compound & space group & system & method & remark & result \\
\hline
silicon & Fd$\bar{3}$m, #227 & Lomer edge dislocation with an Mn interstitial, Burgers vector 1/2⟨110⟩, line along ⟨110⟩, glide plane (001), core structure: 5/7 ring, one defect per 15.4 Å of line & HSE06 on r2SCAN geometries & not checked against measurements; the crystal between the cell's cores is strongly sheared & most stable charge state at the dislocation core with the Fermi level at mid-gap 0.00 e; stable q (bulk site, E$_{F}$ − E$_{V}$ = E$_{g}$/2) 1 e; ε(+1/0) − E$_{VBM}$,bulk at the core 0.52 eV; (+2/+1) transition level above the bulk valence band maximum for the defect in bulk material 0.40 eV; (+1/0) transition level above the bulk valence band maximum for the defect in bulk material 0.99 eV \\
nickel interstitial in amorphous In$_{2}$O$_{3}$ & - & E$_{F}$ = E$_{g}$/2 above the VBM & PBEsol on r2SCAN geometries & not checked against measurements; a learned potential made the glass & lowest-energy charge state 3 e \\
gallium arsenide & F$\bar{4}$3m, #216 & interstitial Ni at the full screw dislocation core, Burgers vector 1/2⟨110⟩, line along ⟨110⟩, core structure: glide set, reconstructed with a double period, one defect per 16.0 Å of line & HSE06 on r2SCAN geometries & not checked against measurements & most stable charge state at the dislocation core with the Fermi level at mid-gap 0.00 e; stable q (bulk site, E$_{F}$ − E$_{V}$ = E$_{g}$/2) 0.00 e; (+1/0) transition level above the bulk valence band maximum for the defect in bulk material 0.60 eV \\